According to r²SCAN, Cu diffusion along the coincidence interface of Al(111) with N-terminated TiN(111) (matched at 13:12 surface cells, rotated by 16.1°, TiN strained by -1.7% and -1.7%) (remark: this method missed its lab check; an idealized interface; the clean interface may be only metastable) has a migration barrier of the pair of substitutional Cu and a vacancy on Al sites (along [-101]) of 0.78 eV, a migration barrier of the pair of substitutional Cu and a vacancy on Al sites (along [1-21]) of 0.78 eV, a migration barrier of the Cu interstitial or interstitialcy (along [-101]) of 1.02 eV and a migration barrier of the Cu interstitial or interstitialcy (along [1-21]) of 1.02 eV.